crystal & system & method & remark & Bader charge on Ge at the site of attack [e] & QTAIM charge of the leaving Se atom [e] & Bader charge q of the S from the incoming molecule [e] & Bader charge on the transferred H atom [e] \\
\hline
GeSe₂ (amorphous) & reaction Ge-Se + H2S → Ge-SH + H-Se of one molecule with one Ge-Se bond, at one 2.36 Å bond picked as typical, with the attacked Ge bonded to 4 Se, and the leaving Se to 2 Ge at an angle of 102° to the bond, at the transition state & r2SCAN+rVV10 & a learned potential made the glass & 1.05 & -0.55 & -0.23 & 0.16 \\